Calculated properties

With r2SCAN meta-GGA, we obtain for an O atom (neighbours Zn at 1.95 Å (which has 4 O), In at 2.10 Å (6 O), In at 2.14 Å (6 O); H at 2.27 Å; 2.27 Å from the defect) at interstitial H (charge 0; as H on metal; nearest metals Zn at 1.8 Å, Zn at 1.9 Å, Zn at 2.4 Å, In at 2.6 Å and In at 2.9 Å) in a-In-Zn-O (cation ratio In:Zn = 2:1) (remark: a learned potential made the glass; the structure isn't a minimum in HSE06; this form is never the stable one in HSE06) a spin-up minus spin-down s-electron count in the atomic PAW sphere of 0.005 electrons and a spin-up minus spin-down p occupancy of the atom's PAW sphere of 0.156 electrons.
Calculations on an H atom (neighbours Ga at 1.69 Å (which has 3 O), Zn at 1.75 Å (3 O); nearest O at 2.65 and 2.75 Å) at an O vacancy holding one H (charge 0; as H on metal; the missing O was bonded to 1 Ga and 2 Zn; nearest metals Ga at 1.8 Å, Zn at 1.9 Å, Zn at 2.1 Å, Zn at 3.0 Å and Ga at 3.4 Å) in amorphous Ga-Zn oxide (Ga:Zn = 1:2) with r2SCAN meta-GGA (remark: a learned potential made the glass; this form is never the stable one in HSE06) yield a spin-up minus spin-down s-electron count in the atomic PAW sphere of 0.000 electrons.
Calculations on an H atom (neighbours Ga at 1.75 Å (which has 3 O); nearest O at 2.58 and 2.80 Å; H at 0.936 Å) at an O vacancy holding two H (charge +1; as H2; the missing O was bonded to 1 In and 2 Ga; nearest metals Ga at 1.9 Å, Ga at 2.2 Å, In at 2.4 Å, Ga at 3.3 Å and Ga at 3.6 Å) in amorphous In-Ga oxide (In:Ga = 1:5) with LAK on r2SCAN geometries (remark: a learned potential made the glass; this form is never the stable one in HSE06) yield a spin-up minus spin-down s-electron count in the atomic PAW sphere of 0.045 electrons.
Calculations on an In atom (neighbours O at 2.05, 2.09, 2.10, 2.15 and 2.32 Å; nearest metal In at 3.20 Å; 4.94 Å from the defect) at an O vacancy (charge +1; the missing O was bonded to 2 Ga and 1 Zn; nearest metals Ga at 1.8 Å, Ga at 1.8 Å, Zn at 2.1 Å, Ga at 2.9 Å and Zn at 3.5 Å) in amorphous In-Ga-Zn oxide (In:Ga:Zn = 1:3:2) with HSE06 on r2SCAN geometries (remark: a learned potential made the glass; this form is never the stable one in HSE06) yield a spin-up minus spin-down s-electron count in the atomic PAW sphere of 0.001 electrons, a spin-up minus spin-down p occupancy of the atom's PAW sphere of 0.001 electrons and a net spin of d character in the atom's projector augmented-wave sphere of 0.000 electrons.
With LAK on r2SCAN geometries, we obtain for an O atom (neighbours Ga at 1.81 Å (which has 3 O), Ga at 2.09 Å (5 O), In at 2.09 Å (5 O); 3.63 Å from the defect) at interstitial H (charge 0; as a hydroxyl; nearest metals Ga at 2.1 Å, Ga at 2.4 Å, Zn at 2.4 Å, Ga at 2.6 Å and Ga at 3.3 Å) in amorphous In-Ga-Zn-O (In:Ga:Zn = 1:4:1) (remark: a learned potential made the glass; it may ionize in a larger cell; this form is never the stable one in HSE06) a spin-up minus spin-down s-electron count in the atomic PAW sphere of 0.006 electrons and a spin-up minus spin-down p occupancy of the atom's PAW sphere of 0.079 electrons.
With LAK on r2SCAN geometries, we obtain for an In atom (neighbours O at 2.04, 2.17, 2.28, 2.45 and 2.47 Å; nearest metal Zn at 2.80 Å; 2.12 Å from the defect) with the most spin in its sphere at an O vacancy holding one H (charge 0; as H on metal; the missing O was bonded to 1 In and 2 Zn; nearest metals Zn at 1.3 Å, Zn at 2.1 Å, In at 2.1 Å, Ga at 3.1 Å and Zn at 3.7 Å) in InGaZnO4 in a low-density amorphous state at 5.53 g/cm³ (remark: a learned potential made the glass; it may ionize in a larger cell; this form is never the stable one in HSE06) a spin-up minus spin-down s-electron count in the atomic PAW sphere of 0.135 electrons, a spin-up minus spin-down p occupancy of the atom's PAW sphere of 0.067 electrons and a net spin of d character in the atom's projector augmented-wave sphere of 0.002 electrons.
Calculations on an O atom (neighbours Zn at 1.98 Å (which has 4 O), In at 2.18 Å (6 O), In at 2.19 Å (5 O), Zn at 2.29 Å (4 O); 2.3 Å from the defect) at interstitial H (charge 0; as H on metal; nearest metals Zn at 1.7 Å, Zn at 1.8 Å, In at 3.0 Å, In at 3.1 Å and Zn at 3.2 Å) in a-In-Zn-O (cation ratio In:Zn = 1:1) with HSE06 on r2SCAN geometries (remark: a learned potential made the glass; the structure isn't a minimum in HSE06; this form is never the stable one in HSE06) yield a spin-up minus spin-down s-electron count in the atomic PAW sphere of 0.004 electrons and a spin-up minus spin-down p occupancy of the atom's PAW sphere of 0.129 electrons.
Calculations on an O atom (neighbours Ga at 1.89 Å (which has 4 O), In at 2.04 Å (5 O), In at 2.06 Å (3 O); 2.52 Å from the defect) at an O vacancy holding one H (charge 0; as H on metal; the missing O was bonded to 4 In; nearest metals In at 2.1 Å, In at 2.1 Å, In at 2.6 Å, In at 2.6 Å and In at 2.9 Å) in amorphous In-Ga-Zn oxide (In:Ga:Zn = 3:1:1) with HSE06 on r2SCAN geometries (remark: a learned potential made the glass; it may ionize in a larger cell; this form is never the stable one in HSE06) yield a spin-up minus spin-down s-electron count in the atomic PAW sphere of 0.005 electrons and a spin-up minus spin-down p occupancy of the atom's PAW sphere of 0.062 electrons.